Calculated properties

With LDA, we obtain for Fe2CoCu (110) (#47) (4.0 Å film) an electron work function of 5.25 eV.
With GGA-PBEsol, we obtain for Na4PdAu3Pb4 (#21) an average nearest-neighbor distance around Pd (CN = 10) of 2.939 angstrom.
With PET-MAD-S 1.6 (machine-learned potential), we obtain for Cs2PbSnBrCl5 (I4mm) (remark: doubtful: the cell and its end members may not have kept one structure) a mixing energy relative to Cs2PbSnBr6 and Cs2PbSnCl6 in the Fm-3m structure of 1.232 meV per atom.
With GGA-PBEsol, we obtain for the (110) surface of MnCoPdNi (Pmm2) (6.3 Å film) an electron work function of 4.87 eV.
Calculations on PdAu2 (001) (#139) (6.0 Å film) with GGA-PBEsol (remark: doubtful: the k-mesh, or the interpolation on it, may be too coarse) yield a density of states within about 0.2 eV of the Fermi energy of 0.444 states/eV per atom.
With GGA-PBE, we obtain for an indium-for-bismuth substitution in Au4PbBi (#119) (under -0.8% of biaxial strain in the (001) plane, 1 in 4) a density of states within about 0.4 eV of the Fermi energy of 0.324 states/eV per atom.
Calculations on a neutral nitrogen-site vacancy (next to 2 Ti and 4 Zr) in ordered Ti0.5Zr0.5N (#123) (32-atom cell) with r²SCAN+rVV10 yield a density of states within about 0.4 eV of the Fermi energy of 0.430 states/eV per atom.
Calculations on Hg3Se2Te (010) (#44) (6.8 Å film) with GGA-PBE yield a calculated energy band gap of 0.50 eV.
Calculations on a neutral sulfur-site vacancy (site 3 of 3) in Zn5S3SeTe (#8) (30-atom cell, from the pure elements) with SevenNet-l3i5 (machine-learned potential) yield a formation energy of 3.21 eV.
With GGA-PBEsol, we obtain for a chlorine-for-oxygen substitution in beta-LuBO3 (5.56% Cl) (remark: doubtful: the cell's symmetry or starting geometry may have kept it from a lower structure) a unit-cell parameter a of 5.034 angstrom, a unit-cell parameter c of 16.08 angstrom, a mean dopant–nearest-neighbour distance of 1.880 angstrom and a volumetric strain based on volume per atom of 3.566 %.
With GGA-PBEsol, we obtain for the (010) surface of Hg2ZnSTe2 (Imm2) (6.6 Å film) an E_surf of 0.26 J/m².
With GGA-PBEsol, we obtain for the (010) surface of Li2ScBiS4 (C2/m) (7.6 Å film) an average nearest-neighbor distance of 2.425 angstrom, a distance between the top and bottom atomic planes of the slab of 5.881 angstrom and a min. internuclear distance of 2.367 angstrom.
With LDA, we obtain for As substituting for Se (site 3 of 3) in Ti2Se3Te (P3m1) (1 in 12) a density of states within about 0.4 eV of the Fermi energy of 0.640 states/eV per atom.
Calculations on Zn6SeTe5 (#5) with Stillinger-Weber (force field) yield a compression modulus of 60 GPa.
Calculations on Be3LaYAs4 (P-6m2) with GGA-PBEsol yield a density of states within about 0.4 eV of the Fermi energy of 0.214 states/eV per atom, a G_Hill of 31.00 GPa, an E_Hill of 80.20 GPa, an elastic tensor component C11 of 126.1 GPa, an elastic tensor component C12 of 55.02 GPa and an elastic tensor component C13 of 30.89 GPa.
Calculations on L12 FeNi3 with r²SCAN yield a net spin moment of 1.31 μB per atom. In experiments on FeNi3 (Pm-3m), the saturation moment per atom is 1.2 μB (Cu3Au type, ordered, approximate).
Calculations on a neutral carbon antisite on the silicon site (site 5 of 6) in MoSi3C4 (#8) (32-atom cell) with LDA yield a density of states within about 0.4 eV of the Fermi energy of 0.235 states/eV per atom.
With PET-OMAD-S (machine-learned potential), we obtain for ordered Ta0.5Nb0.5 (010) (#65) (11.6 Å film) an E_surf of 2.30 J/m².
With r²SCAN, we obtain for Cd substituting for In in InBP2 (P3m1) (1 in 9) a unit-cell parameter a of 3.612 angstrom, a unit-cell parameter c of 6.347 angstrom, a doped-site bond distance d_avg, averaged over the 4 nearest neighbours of 2.460 angstrom and a volumetric strain based on volume per atom of -1.125 %.
Calculations on a (110) film of AlSb (about 8 Å thick) with PBEsol+D3(BJ) yield an electron work function of 4.89 eV.
With GGA-PBEsol, we obtain for a neutral silicon-site vacancy (site 2 of 2) in TiNiSi2 (#123) (32-atom cell) an average outward relaxation of the first-neighbor shell around the defect of -0.122 angstrom and a displacement d_max of the most displaced host atom of 1.693 angstrom.
Calculations on ordered Na2S0.5Se0.5 (101) (#123) (15.3 Å film) with HSE06@PBE yield a CBM depth below vacuum of 1.56 eV.
With r²SCAN+D3(BJ), we obtain for ordered HfS0.5Se1.5 (#164) a volume per atom of 24.4 Å3/atom.
With GGA-PBEsol, we obtain for IrSn4 (#68) (remark: doubtful) a density of states within about 0.2 eV of the Fermi energy of 0.444 states/eV per atom.
Calculations on AlBN2 (010) (#8) (6.7 Å film) with LDA yield an ionization energy of 5.30 eV.
Calculations on VNbO4 (#44) with HSEsol yield a max. atomic spin moment ms of 1.347 μ_B.
Calculations on AgAl4 (10-11) (#166) (5.0 Å film) with GGA-PBEsol yield an electron work function of 4.43 eV.
With GGA-PBE, we obtain for ordered Sn0.5Si0.5O2 (#20) a formation enthalpy of -2.04 eV/atom.
With GGA-PBE, we obtain for a (100) film of VO2 (about 9 Å thick, with Se for the outermost O) an average nearest-neighbor distance of 1.946 angstrom, a thickness d from the bottommost to the topmost atom of 10.36 angstrom and a nearest-neighbour separation between a substitutional atom and the host film of 2.441 angstrom.
Calculations on Mo3CrN4 (10-10) (#164) (4.9 Å film) with GGA-PBEsol (remark: doubtful) yield an E_surf of 1.82 J/m².
With optB88-vdW, we obtain for Al6InGeP6As2 (#1) (far pair) a calculated maximum bandgap in the neighbourhood of the Fermi energy of 0.743 eV and a calculated HOMO-LUMO energy gap ΔEHL of 0.000 eV.
Calculations on a sheet of PbO with GGA-PBE yield an average nearest-neighbor distance of 2.356 angstrom, a thickness d from the bottommost to the topmost atom of 2.387 angstrom and an average nearest-neighbor distance around O (CN = 4) of 2.356 angstrom.